Simulation summary

At the PBEsol level, Ca diffusion along the coincidence interface of Rh(111) with Al-terminated α-Al$_2$O$_3$(0001) (periodic interface cell with 3:1 surface cells, 30° between the lattices, Al$_2$O$_3$ strain -2.2% × -2.2%) (remark: the same calculation in r2SCAN missed its lab check; an idealized interface; the cell's two interfaces act on each other across the thin layer) shows a migration barrier of the pair of substitutional Ca and a vacancy on Rh sites (along [-101]) of 2.53 eV and a migration barrier of the pair of substitutional Ca and a vacancy on Rh sites (along [1-21]) of 2.53 eV.